Computed values

DFT-r2SCAN predicts that SnZrTiC [P63mc] has an E_f of -0.84 eV/atom.

DFT-HSE06 gives Pb4GeSn3 [Cmm2] (+3.6% uniaxial strain along [001]) a calculated band gap of 0.00 eV.

vdW-DF2 gives PtCuAl2 [I4/mmm] an average DOS within approximately ±0.2 eV of the Fermi level of 0.237 states/eV per atom and a mean Fermi velocity ⟨v_F⟩ of 10.81 10⁵ m/s.

DFT (LDA) gives SnAg2Au [P4/mmm] an atomic volume of 17.7 Å^3/atom.

GW (G0W0 from r²SCAN) predicts that ZrCdO3 [Pnma] has a calculated band gap of 3.97 eV.

DFT-r2SCAN gives ordered Hf0.5Zr0.5N [P-3m1] a calculated band gap of 0.00 eV.

DFT-PBEsol gives Y2O2Te [I4/mmm] (under biaxial strain of -0.8% in the (110) plane) a lowest zone-centre optic mode frequency (negative when imaginary) of 73.09 cm-1, an average κ_L at room temperature of 6.002 W/mK, a lattice thermal conductivity perpendicular to the c axis at room temperature of 7.649 W/mK and a Tr(κ_L)/3 at room temperature with zero isotopic mass variance of 6.056 W/mK.

PET-MAD-S 1.6 (machine-learned potential) predicts that Ti3TaAl2N2 [P3m1] (remark: without LO-TO splitting) has a highest optical phonon frequency at Γ of 596 cm-1.

DFT (LDA) gives HfHgI6 [R-3] (remark: without LO-TO splitting) a highest optical phonon frequency at Γ of 156 cm-1.

DFT (LDA) gives NS2O [P-1] a calculated minimum direct energy gap of 2.299 eV.

DFT-HSE06 predicts that ZnHg2BeTe4 [R3m] (under biaxial strain of -1.2% in the (10-10) plane) has a calculated band gap of 0.85 eV.

DFT-r2SCAN predicts that MnKSe2 [I-4m2] (remark: without LO-TO splitting) has a highest optical phonon frequency at Γ of 256 cm-1.

DFT-r2SCAN gives SnBaSb2O8 [P-3m1] (remark: without LO-TO splitting) a highest optical phonon frequency at Γ of 919 cm-1.

DFT-HSE06 gives LuLaSe3 [Pnma] (remark: doubtful: it includes the strain energy of another functional's geometry) an E_f of -2.18 eV/atom.

DFT (LDA) gives K2GaF5 [P4/mmm] an atomic volume of 15.5 Å^3/atom.

DFT-HSE06 predicts that CuKS [Cmcm] has an atomic volume of 22.0 Å^3/atom.

r²SCAN+D4 predicts that Ga7P6Sb [R3m] (remark: doubtful: the gap is so narrow that the bands may be inverted) has a harmonic mean of the directional hole effective masses of 0.225 m_e.

vdW-DF3-opt1 gives CsMg4PAs2 [P4/mmm] (at 1.5 GPa) (remark: without LO-TO splitting) a highest optical phonon frequency at Γ of 327 cm-1.

rVV10 gives Sn2HfSe5Te [Cm] a bulk modulus B of 31 GPa.

EV93 gives TaCoSi [F-43m] a calculated band gap of 1.32 eV.

vdW-DF3-opt2 gives TaHfMoRh [P4mm] (on the lattice of TaNbMoRh) an average DOS within approximately ±0.2 eV of the Fermi level of 0.497 states/eV per atom.

DFT (LDA) predicts that Pt2TaMg [P4/mmm] has an average DOS within approximately ±0.2 eV of the Fermi level of 0.351 states/eV per atom and a mean Fermi velocity ⟨v_F⟩ of 6.783 10⁵ m/s.

DFT-r2SCAN gives SrAuIn2Ge [I4mm] (+1% uniaxial strain along [110], other dimensions held) a lowest zone-centre optic mode frequency (negative when imaginary) of 51.14 cm-1.

DFT-HSE06 gives LiRu2Si [Fm-3m] (on the lattice of LiCo2Si) a lowest zone-centre optic mode frequency (negative when imaginary) of 264.3 cm-1.

DFT-r2SCAN gives ordered Mg0.75Hg0.25O [Imm2] (remark: without LO-TO splitting) a highest optical phonon frequency at Γ of 611 cm-1.

DFT-PBEsol predicts that AlCa2Sr [P4/mmm] has a direction-averaged ρλ of 16.59 10⁻¹⁶ Ω m², a resistivity–mean free path product in the basal plane of 18.77 10⁻¹⁶ Ω m², an out-of-plane (c-axis) ρλ product of 13.47 10⁻¹⁶ Ω m², a ν_VRH of 0.222, a longitudinal wave velocity of the polycrystalline aggregate of 4.281 km s⁻¹ and a polycrystalline shear wave velocity of 2.558 km s⁻¹.

BLYP gives delafossite AgInO2 [R-3m] (-3% uniaxial strain along [11-20]) an energy relative to the unstrained structure of 5.941 meV atom⁻¹ and a longitudinal stress in uniaxial tension (+) or compression (−) of -3.811 GPa.

DFT-HSE06 predicts that InAl3N4 [P3m1] (at 16 GPa) has a calculated band gap of 2.77 eV.

LAK predicts that CaMg2BN3 [P63/mmc] (under biaxial strain of -0.5% in the (0001) plane) (remark: doubtful: the gap is so narrow that the bands may be crossed or inverted) has a calculated band gap of 0.14 eV.

rMS-RPBEl gives Al3IrRh2 [P4/mmm] (remark: doubtful: it includes the strain energy of another functional's geometry) an E_f of -1.11 eV/atom.

DFT-PBEsol predicts that HfRb2Cl6 [P-3m1] has an atomic volume of 28.1 Å^3/atom.

DFT-r2SCAN gives HgCdMg2SSe3 [Amm2] a harmonic mean of the directional hole effective masses of 0.381 m_e, a maximum zone-centre phonon frequency ω_max of the modelled cell of 325.2 cm-1 and an alloy formation enthalpy from the Amm2 parent compounds Cd3HgSSe3 and Mg3HgSSe3 of -1.527 meV atom⁻¹.